Formula	Space group	System	Theory	Mean outward shift of the defect site's first shell of neighbours [Å]	Largest shift of a host atom [Å]
Sr₃NbFe₂O₉ (strontium niobium iron oxide)	P3̄m1	neutral vacant Fe site, 45-atom host supercell	DFT-r2SCAN	0.179	0.237
HfTa₄Nb₂C₇ (hafnium tantalum niobium carbide)	C2/m	neutral Ta antisite on the Nb site, 28-atom host supercell	DFT-r2SCAN	-0.018	0.020
Pd-Au-Cu-In compound PdAu₃Cu₂In₃	P6̄2m	neutral vacant Cu site, 27-atom host supercell	DFT-r2SCAN	-0.024	0.355
Hf-Mo-Ru compound Hf₂MoRu	P4/mmm	neutral Ru antisite on the Hf site, 32-atom host supercell	DFT-r2SCAN	-0.055	0.107
Ba-Zn-Al compound BaZn₂Al	R3m	neutral vacant Zn site (site 1 of 2), 32-atom host supercell	DFT-r2SCAN	-0.023	0.190
Zr3NbAl2C2	P3m1	neutral Al vacancy (next to 6 Al, 3 Nb and 3 Zr), 32-atom cell	DFT-r2SCAN	-0.010	0.086
ordered Ir₃In₀.₅Al₀.₅	P4/mmm	neutral vacant In site, 32-atom host supercell	DFT-r2SCAN	-0.099	0.130
Yb-Cu-Al compound YbCu₄Al₈	Immm	neutral Yb antisite on the Cu site, 26-atom host supercell	DFT-r2SCAN	0.128	0.162
Ca-La-In compound CaLa₃In₁₂	P4/mmm	neutral vacant La site (site 1 of 2), 32-atom host supercell	DFT-PBEsol	-0.101	0.156
Nb-Co compound NbCo₅	F4̄3m	neutral vacant Co site (6-fold site), 24-atom host supercell	DFT-PBEsol	-0.132	0.164
Ge₁₁Si	P31m	neutral vacant Ge site (site 2 of 5), 72-atom host supercell	DFT-r2SCAN	-0.289	0.306
Ra₂MgMoO₆ (radium magnesium molybdenum oxide)	Fm3̄m	neutral vacant O site, 30-atom host supercell	DFT-r2SCAN	0.134	0.173
Li₃BaNb₄O₁₂ (lithium barium niobium oxide)	Im3̄	neutral vacant Li site, 40-atom host supercell	DFT-r2SCAN	0.122	0.140
ordered Cd₀.₅Hg₀.₅S₀.₅Se₀.₅	Cm	neutral vacant Se site (next to 3 Cd and 1 Hg), 32-atom host supercell	DFT-PBEsol	-0.270	1.212
Sc4In3N7	Immm	neutral Sc vacancy (site 1 of 2), 28-atom cell	DFT-r2SCAN	0.151	0.160
Y₂CuSe (yttrium copper selenide)	P2₁/m	neutral vacant Y site (7-fold site), 32-atom host supercell	DFT-r2SCAN	-0.014	0.180
Mg6YTi	P4/mmm	neutral Ti vacancy, 32-atom cell	DFT-r2SCAN	0.010	0.120
ordered In₀.₅Ga₀.₅S₀.₂₅Se₀.₇₅	Pm	neutral Se antisite on the S site (next to 3 Ga), 32-atom host supercell	r2SCAN+D3(BJ)	0.044	0.050
In₃Ga₃P₂As₄	P1	neutral In antisite on the As site (site 1 of 4), 24-atom host supercell	DFT-r2SCAN	0.115	0.177
Ta5VCN5	P3m1	neutral C-on-N antisite (site 1 of 5), 48-atom cell	DFT-r2SCAN	-0.006	0.016
ordered Ge₀.₈Si₀.₂	I4₁/amd	neutral vacant Ge site (next to 4 Ge), 50-atom host supercell	DFT-r2SCAN	-0.274	0.373
AgNi₅Se₈ (silver nickel selenide)	I4̄m2	neutral Se antisite on the Ni site (4-fold site), 28-atom host supercell	DFT-r2SCAN	0.248	0.318
Ta-W compound Ta₂W₃	R3̄m	neutral vacant W site (next to 6 Ta and 2 W), 35-atom host supercell	DFT-r2SCAN	-0.070	0.086
Zn₃InAlSe₆ (zinc indium aluminum selenide)	R3	neutral vacant Zn site, 33-atom host supercell	DFT-HSE06	-0.298	1.231
Ca₃Pt₆PdB₂ (calcium platinum palladium boride)	C2/m	neutral vacant Ca site (20-fold site), 36-atom host supercell	DFT-r2SCAN	-0.042	0.454
Mg-Au-Bi compound MgAu₂Bi	P4/mmm	neutral Au antisite on the Mg site, 32-atom host supercell	DFT-r2SCAN	0.086	0.131
vacancy-ordered double perovskite Rb2TeI6	P4/mnc	neutral Rb vacancy, 36-atom cell	DFT-r2SCAN	0.050	0.154
Ba-Pt-Zn compound Ba₂Pt₃Zn₆	P31m	neutral vacant Zn site (8-fold site), 33-atom host supercell	DFT-r2SCAN	0.033	0.213
cubic Laves phase TmIr₂	-	neutral vacant Tm site, 24-atom host supercell	DFT-PBEsol	-0.021	0.243
vanadium ditelluride	P6̄m2	neutral vacant Te site (site 1 of 4), 36-atom host supercell	rVV10	0.469	1.691
Au6Si	P4/mmm	neutral Si vacancy, 28-atom cell	DFT-r2SCAN	-0.077	0.078
ordered AlAs₀.₈₇₅Sb₀.₁₂₅	Cm	neutral vacant As site (site 1 of 7), 48-atom host supercell	DFT-r2SCAN	-0.188	0.750